Computed values

Compound  Space group  Method  Remark  E_mix (ref. CdTe and CdO, both F-43m) [meV/atom]
Cd₄TeO₃  P-43m, #215  vdW-DF-cx  doubtful: it includes the strain energy of another functional's geometry  131.6